DFT results

At the DFT-r2SCAN level, a sheet of Ge4H (with Br for the outermost H) shows an ionization potential of 5.61 eV.
At the DFT-PBEsol level, tetragonal LaGdPt₂Bi₂ (space group P-4m2, #115) (remark: doubtful: it includes the strain energy of another functional's geometry) shows an energy of mixing from GdPtBi and LaPtBi in the F-43m structure of 6.262 meV/atom.
According to DFT (LDA), a (0 0 1) slab of Pt2Mo-type VNi₂ (11.1 Å thick film) has a theoretical band gap of 0.00 eV.
According to DFT (LDA), a slab model of the (010) surface of MgZn₂S₃ (roughly 12 Å in thickness, corresponding to a {110} face of the cubic parent) has an electron affinity of 3.60 eV.
According to DFT-PBE, a (1 1 0) slab of cubic Cr₃Si (space group Fm-3m, #225) (6.0 Å thick film) (remark: doubtful) has a net magnetic moment of 0.49 μB per atom.
According to DFT-PBEsol, tetragonal ordered Sn₀.₅Ge₀.₅O₂ (space group P-42₁m, #113) has a formation energy of -1.73 eV per atom.
At the PBE+D3(BJ) level, a 2D sheet of tetragonal SnF₄ (space group I4/mmm, #139) (1 ML) shows an ionization potential of 10.64 eV.
According to r2SCAN+rVV10, CrFeO3 (space group R-3) has a largest spin moment on one atom of 3.760 μB.
At the DFT-PBE level, tetragonal MoCoNiSi₆ (space group I4mm, #107) shows a formation energy of -0.29 eV per atom.
According to rev-vdW-DF2, a (1 1 0) slab of orthorhombic TiNbGe₂Si₂ (space group F222, #22) (8.5 Å thick film) (remark: doubtful: it includes the strain energy of another functional's geometry) has a surface energy of 2.20 J/m².
According to r2SCAN+SOC, a substitutional Pb impurity at the Sc site (site 1 of 2) in rhombohedral ordered Sc₀.₇₅Al₀.₂₅N (space group R-3m, #166) (1 of 12 replaced) has a theoretical widest gap near the Fermi level of 0.892 eV and a theoretical gap between filled and empty levels of 0.000 eV.
According to DFT-PBEsol, a (11-20) slab of rhombohedral ordered AlAs₀.₂₅Sb₀.₇₅ (space group R3m, #160) (4.3 Å thick film) has a theoretical smallest direct gap of 1.625 eV.
According to DFT-PBE, a (1 0 0) slab of orthorhombic ordered W₀.₅Mo₀.₅Si₂ (space group Cmmm, #65) (6.7 Å thick film) has a density of states within about 0.2 eV of the Fermi level of 0.619 states/eV per atom.
At the WC level, trigonal ordered Si₀.₅Sn₀.₅ (space group P3m1, #156) shows a density of states within about 0.4 eV of the Fermi level of 0.169 states/eV per atom.
According to DFT-PBEsol, hexagonal MnB₂ (space group P6/mmm, #191) has a density of states within about 0.4 eV of the Fermi level of 0.270 states/eV per atom and a largest spin moment on one atom of 2.138 μB. As measured, it has an ordered moment of 2.6 μB (for Mn, 77 K).
According to DFT-PBEsol, a neutral Au vacancy in PdAu (space group R-3m) (under +1% of biaxial strain in the (0001) plane ({111} on the underlying cubic axes), 32-atom cell) has a density of states within about 0.4 eV of the Fermi level of 0.722 states/eV per atom.
At the PET-OMAD-S (machine-learned potential) level, a (1 1 0) slab of tetragonal ordered InP₀.₅As₀.₅ (space group I-42d, #122) (6.3 Å thick film) shows a surface energy of 0.64 J/m².
According to DFT-PBEsol, Cd substituting for Rh in Rh (space group Fm-3m) (1 in 27) has a lattice constant a of 3.799 Å, a mean distance from the doped site to its 12 nearest neighbours of 2.724 Å and a change in volume per atom of 1.302 %.
At the DFT-r2SCAN level, a (1 0 0) slab of tetragonal ZrSiS (space group P4/nmm, #129) (8.8 Å thick film) shows a mean distance to the nearest neighbour of 2.567 Å, a distance between the film's outermost nuclei of 7.282 Å and a shortest distance between two atoms of 2.465 Å.
According to DFT-PBE, a (11-20) slab of trigonal AuCuSn₂ (space group P-3m1, #164) (8.6 Å thick film) has a mean distance to the nearest neighbour of 2.700 Å, a distance between the film's outermost nuclei of 6.507 Å and a shortest distance between two atoms of 2.667 Å.
At the DFT-r2SCAN level, a (1 0 0) slab of orthorhombic ordered In₀.₈Ga₀.₂P₀.₄As₀.₆ (space group Imm2, #44) (8.5 Å thick film) shows an electron affinity of 4.04 eV.
At the DFT-PBE level, GaP (space group R-3m) shows a theoretical widest gap near the Fermi level of 0.812 eV and a theoretical gap between filled and empty levels of 0.812 eV. In the lab, GaP (phase not stated) shows a band gap of 2.26 eV (indirect, approximate).
According to DFT-r2SCAN, a (10-10) slab of hexagonal ThRhGa (space group P-62m, #189) (12.3 Å thick film) has a work function of 2.85 eV.
According to DFT-PBEsol, a neutral Zr vacancy defect (site 1 of 2) in tetragonal ordered Hf₀.₂₅Zr₀.₇₅O₂ (space group P-4m2, #115) (periodic cell with 48 atoms) has a net spin moment of the cell of 4.001 μB and a largest spin moment on one atom of 0.537 μB.
At the r2SCAN+D3(BJ) level, a 2D sheet of orthorhombic AgF₂ (2 layers thick) shows a mean distance to the nearest neighbour of 2.064 Å, a height between the outermost atoms of 4.341 Å and a mean spacing of the layers of 2.911 Å.
At the rev-vdW-DF2 level, a (11-20) slab of rhombohedral ordered In₀.₅Al₀.₅Bi (space group R-3m, #166) (6.4 Å thick film) shows a density of states within about 0.2 eV of the Fermi level of 0.737 states/eV per atom.
At the DFT-r2SCAN level, a (0 1 0) slab of orthorhombic CoNiB₂ (space group Amm2, #38) (7.2 Å thick film) (remark: doubtful: it includes the strain energy of another functional's geometry) shows a surface energy of 2.99 J/m².
According to HSEsol, a (1 1 0) slab of tetragonal NaLaO₂ (space group I4₁/amd, #141) (8.5 Å thick film) has a theoretical band gap of 2.86 eV.
According to DFT-r2SCAN, triclinic TaMoAs₄ (space group P1, #1) has a volume of 17.6 Å³ per atom.
At the DFT (LDA) level, a (11-20) slab of trigonal CdMnTe₂ (space group P-3m1, #164) (4.1 Å thick film) shows a mean distance to the nearest neighbour of 2.794 Å, a distance between the film's outermost nuclei of 2.886 Å and a shortest distance between two atoms of 2.764 Å.
At the MACE-MPA-0 (machine-learned potential) level, hexagonal ZrFe₆Si₆ (space group P6/mmm, #191) (remark: not the ground state) shows a formation energy of -0.48 eV per atom.
At the DFT-PBE level, a (11-20) slab of rhombohedral WSiC₂ (space group R3m, #160) (7.8 Å thick film) shows a surface energy of 1.91 J/m².